[r²SCAN + T-matrix and Boltzmann transport] 4H-SiC, Hf replacing C, 4H polytype, C(h) site, neutral, Hf relaxed off-site into an interstitial-vacancy-like configuration, defect concentration 1×10²⁰ cm⁻³, directionally averaged (remark: this method missed its lab check): lattice thermal conductivity κL at 300 K in the mass-only approximation for defect scattering = 135 W/m·K, κ_lat at 300 K with the defect modeled as a pure force-constant perturbation = 160 W/m·K
[r²SCAN + T-matrix and Boltzmann transport] monoclinic ZrO2 in No. 14, Ga replacing Zr, defects of charge -1, no scattering by free electrons or holes, mean over crystal directions (remark: this method missed its lab check on dopants that give free carriers; the defect's scattering is probably a little low; the host's anharmonic force constants fit less well than usual): lattice heat conductivity for 1 × 10¹⁷ defects per cubic centimetre at 300 K = 10.8 W/m·K, phononic thermal conductivity at 300 K with 1 × 10¹⁸ defects per cubic centimeter = 10.8 W/m·K, phonon thermal conductivity at 300 K and a defect density of 1 × 10¹⁹ cm⁻³ = 10.6 W/m·K, phonon thermal conductivity at 300 K and a defect density of 1 × 10²⁰ cm⁻³ = 9.36 W/m·K, lattice thermal conductivity at 300 K for a defect concentration of 1 × 10²¹ cm⁻³ = 5.78 W/m·K
[r²SCAN + T-matrix and Boltzmann transport] alpha-GaN, F replacing N, neutral, off-site F, vacancy–interstitial-like, defect concentration 1×10²⁰ cm⁻³, directionally averaged (remark: this method missed its lab check; rough, as an atom is too loosely held to be harmonic): κ_lat at 300 K with boundary scattering (L = 20 nm) = 15.7 W/m·K, κ_lat at 300 K with boundary scattering (L = 100 nm) = 31.1 W/m·K, κ_lat at 300 K with boundary scattering (L = 1000 nm) = 47.4 W/m·K
[PBEsol (partly with r²SCAN force constants) + T-matrix and Boltzmann transport] wurtzite BeO, Cl replacing O, q = +1, n_def = 1 × 10²⁰ cm⁻³, no scattering by free carriers (remark: the same calculation in r2SCAN missed its lab check on dopants that give free carriers; the defect's scattering is probably a little low): in-plane (⊥ c) lattice thermal conductivity at 300 K = 201 W/m·K, c-axis lattice thermal conductivity κL at 300 K = 206 W/m·K
[PBEsol (partly with r²SCAN force constants) + T-matrix and Boltzmann transport] β-Si3N4, Ga replacing Si, defects of charge -1 at 1×10²⁰ cm⁻³, no scattering by free electrons or holes, mean over crystal directions (remark: the same calculation in r2SCAN missed its lab check on dopants that give free carriers; the defect's scattering is probably a little low; this method makes the pure crystal's conductivity far too high): κ_lat at 300 K with the defect modeled as a pure force-constant perturbation = 117 W/m·K
[r²SCAN + T-matrix and Boltzmann transport] ZnInGaO4 in R3m, vacancy on O's site, ordered model, (1 Ga + 3 In)-coordinated O site, charge +2, no free-carrier scattering, averaged over directions (remark: this method missed its lab check on dopants that give free carriers; the defect's scattering is probably a little low; the real, disordered material conducts heat much less well; a lower structure may have been missed; this charge state may not be the stable one): lattice heat conductivity for 1 × 10¹⁷ defects per cubic centimetre at 300 K = 24.8 W/m·K, phononic thermal conductivity at 300 K with 1 × 10¹⁸ defects per cubic centimeter = 24.7 W/m·K, phonon thermal conductivity at 300 K and a defect density of 1 × 10¹⁹ cm⁻³ = 24.1 W/m·K, phonon thermal conductivity at 300 K and a defect density of 1 × 10²⁰ cm⁻³ = 20.7 W/m·K, lattice thermal conductivity at 300 K for a defect concentration of 1 × 10²¹ cm⁻³ = 12.8 W/m·K
[r²SCAN + T-matrix and Boltzmann transport] Si-I, substitutional vanadium dopant, defect charge -1, spin moment 2 μB, concentration 1·10²⁰ cm⁻³, neglecting scattering by free electrons and holes (remark: this method missed its lab check on dopants that give free carriers; leaves out scattering by the defect's spin or reorientation): lattice thermal conductivity κL at 300 K in the mass-only approximation for defect scattering = 132 W/m·K, κ_lat at 300 K with the defect modeled as a pure force-constant perturbation = 94.4 W/m·K
[PBEsol (partly with r²SCAN force constants) + T-matrix and Boltzmann transport] alpha-Al2O3 in R-3c, As on Al's site, charge -2, As relaxed off the site, no free-carrier scattering, 1e20 defects/cm³, averaged over directions (remark: the same calculation in r2SCAN missed its lab check on dopants that give free carriers; the defect's scattering is probably a little low): κ_lat at 300 K with boundary scattering (L = 20 nm) = 9.27 W/m·K, κ_lat at 300 K with boundary scattering (L = 100 nm) = 13.7 W/m·K, κ_lat at 300 K with boundary scattering (L = 1000 nm) = 19.4 W/m·K
[PBEsol (partly with r²SCAN force constants) + T-matrix and Boltzmann transport] beta-Ga2O3 in No. 12, C replacing O, threefold-coordinated O site with two tetrahedral Ga neighbors, neutral charge state, C relaxed off-center, defect concentration 1×10²⁰ cm⁻³, directionally averaged (remark: the same calculation in r2SCAN missed its lab check): lattice thermal conductivity κL at 300 K in the mass-only approximation for defect scattering = 16.9 W/m·K, κ_lat at 300 K with the defect modeled as a pure force-constant perturbation = 15.0 W/m·K
[PBEsol (partly with r²SCAN force constants) + T-matrix and Boltzmann transport] wurtzite AlN, P at an interstitial site, defects of charge -1 at 1×10²⁰ cm⁻³, no scattering by free electrons or holes, mean over crystal directions (remark: the same calculation in r2SCAN missed its lab check on dopants that give free carriers; the defect's scattering is probably a little low): lattice thermal conductivity κL at 300 K with the defect modeled as a massless force-constant perturbation = 87.3 W/m·K
[HSE06 (partly with r²SCAN force constants) + T-matrix and Boltzmann transport] C in Fd-3m, Ca on C's site, charge -2, no free-carrier scattering, 1e20 defects/cm³ (remark: the same calculation in r2SCAN missed its lab check on dopants that give free carriers; from a small supercell, whose images affect the defect strongly): lattice thermal conductivity κL at 300 K in the mass-only approximation for defect scattering = 910 W/m·K, κ_lat at 300 K with the defect modeled as a pure force-constant perturbation = 562 W/m·K
[r²SCAN + T-matrix and Boltzmann transport] MgO in Fm-3m, Ti on Mg's site, charge +2, no free-carrier scattering, 1e20 defects/cm³ (remark: this method missed its lab check on dopants that give free carriers): lattice thermal conductivity κL at 300 K in the mass-only approximation for defect scattering = 48.3 W/m·K
[PBEsol (partly with r²SCAN force constants) + T-matrix and Boltzmann transport] zincblende AlP, H replacing P, q = +2, H relaxed off-site, no electron–phonon scattering (remark: the same calculation in r2SCAN missed its lab check on dopants that give free carriers; the defect's scattering is probably a little low): lattice heat conductivity for 1 × 10¹⁷ defects per cubic centimetre at 300 K = 82.4 W/m·K, phononic thermal conductivity at 300 K with 1 × 10¹⁸ defects per cubic centimeter = 80.2 W/m·K, phonon thermal conductivity at 300 K and a defect density of 1 × 10¹⁹ cm⁻³ = 65.9 W/m·K, phonon thermal conductivity at 300 K and a defect density of 1 × 10²⁰ cm⁻³ = 33.0 W/m·K, lattice thermal conductivity at 300 K for a defect concentration of 1 × 10²¹ cm⁻³ = 11.2 W/m·K
[HSE06 (partly with r²SCAN force constants) + T-matrix and Boltzmann transport] cubic In2O3, vacant O lattice site, N_defect = 1E+20 cm-3, zero defect charge (remark: the same calculation in r2SCAN missed its lab check; a lower structure may have been missed; this charge state may not be the stable one): κ_lat at 300 K with boundary scattering (L = 20 nm) = 3.26 W/m·K, κ_lat at 300 K with boundary scattering (L = 100 nm) = 4.79 W/m·K, κ_lat at 300 K with boundary scattering (L = 1000 nm) = 7.53 W/m·K
[r²SCAN + T-matrix and Boltzmann transport] zincblende AlAs in No. 216, Si replacing As, defect charge -1, carrier-phonon scattering not included (remark: this method missed its lab check on dopants that give free carriers; the defect's scattering is probably a little low): lattice heat conductivity for 1 × 10¹⁷ defects per cubic centimetre at 300 K = 100 W/m·K, phononic thermal conductivity at 300 K with 1 × 10¹⁸ defects per cubic centimeter = 99.7 W/m·K, phonon thermal conductivity at 300 K and a defect density of 1 × 10¹⁹ cm⁻³ = 93.1 W/m·K, phonon thermal conductivity at 300 K and a defect density of 1 × 10²⁰ cm⁻³ = 64.8 W/m·K, lattice thermal conductivity at 300 K for a defect concentration of 1 × 10²¹ cm⁻³ = 27.1 W/m·K
[r²SCAN + T-matrix and Boltzmann transport] zincblende Ge0.5Si0.5, Mg replacing Si, ordered cell, defect charge -2, defect density 1e20 cm⁻³, scattering by free carriers not included (remark: this method missed its lab check on dopants that give free carriers; the change in the bonds probably reaches beyond the atoms calculated; the real, disordered material conducts heat much less well): κ_lat at 300 K with boundary scattering (L = 20 nm) = 7.43 W/m·K, κ_lat at 300 K with boundary scattering (L = 100 nm) = 15.0 W/m·K, κ_lat at 300 K with boundary scattering (L = 1000 nm) = 27.8 W/m·K
[r²SCAN + T-matrix and Boltzmann transport] zincblende InP in No. 216, Li replacing In, defect charge -2, carrier-phonon scattering not included (remark: this method missed its lab check on dopants that give free carriers; the defect's scattering is probably a little low; the change in the bonds probably reaches beyond the atoms calculated): lattice heat conductivity for 1 × 10¹⁷ defects per cubic centimetre at 300 K = 64.0 W/m·K, phononic thermal conductivity at 300 K with 1 × 10¹⁸ defects per cubic centimeter = 61.9 W/m·K, phonon thermal conductivity at 300 K and a defect density of 1 × 10¹⁹ cm⁻³ = 48.7 W/m·K, phonon thermal conductivity at 300 K and a defect density of 1 × 10²⁰ cm⁻³ = 23.0 W/m·K, lattice thermal conductivity at 300 K for a defect concentration of 1 × 10²¹ cm⁻³ = 8.92 W/m·K
[HSE06 (partly with r²SCAN force constants) + T-matrix and Boltzmann transport] cubic BAs, O replacing As, defect charge +1, O in a relaxed off-site position, scattering by free carriers excluded, 1e20 defects per cm³ (remark: the same calculation in r2SCAN missed its lab check on dopants that give free carriers; from a small supercell, whose images affect the defect strongly): κ_lat at 300 K with boundary scattering (L = 20 nm) = 15.8 W/m·K, κ_lat at 300 K with boundary scattering (L = 100 nm) = 33.0 W/m·K, κ_lat at 300 K with boundary scattering (L = 1000 nm) = 54.4 W/m·K
[r²SCAN + T-matrix and Boltzmann transport] monoclinic HfO2, Al replacing Hf, defects of charge -1, no scattering by free electrons or holes, mean over crystal directions (remark: this method missed its lab check on dopants that give free carriers; the defect's scattering is probably a little low; the host's anharmonic force constants fit less well than usual): lattice heat conductivity for 1 × 10¹⁷ defects per cubic centimetre at 300 K = 13.0 W/m·K, phononic thermal conductivity at 300 K with 1 × 10¹⁸ defects per cubic centimeter = 13.0 W/m·K, phonon thermal conductivity at 300 K and a defect density of 1 × 10¹⁹ cm⁻³ = 12.8 W/m·K, phonon thermal conductivity at 300 K and a defect density of 1 × 10²⁰ cm⁻³ = 11.1 W/m·K, lattice thermal conductivity at 300 K for a defect concentration of 1 × 10²¹ cm⁻³ = 6.43 W/m·K
[r²SCAN + T-matrix and Boltzmann transport] diamond-cubic Ge in Fd-3m, In on Ge's site, charge -1, no free-carrier scattering, 1e20 defects/cm³ (remark: this method missed its lab check on dopants that give free carriers): lattice thermal conductivity κL at 300 K in the mass-only approximation for defect scattering = 54.1 W/m·K, κ_lat at 300 K with the defect modeled as a pure force-constant perturbation = 48.8 W/m·K
[PBEsol (partly with r²SCAN force constants) + T-matrix and Boltzmann transport] cubic BN in No. 216, Ta replacing B, defect conc. 1E20/cm³, zero charge, 2 unpaired e⁻ (remark: the same calculation in r2SCAN missed its lab check; leaves out scattering by the defect's spin or reorientation; rough, as a distortion around the defect is nearly unstable; the force constants are rough): κ_lat at 300 K with boundary scattering (L = 20 nm) = 55.9 W/m·K, κ_lat at 300 K with boundary scattering (L = 100 nm) = 134 W/m·K, κ_lat at 300 K with boundary scattering (L = 1000 nm) = 235 W/m·K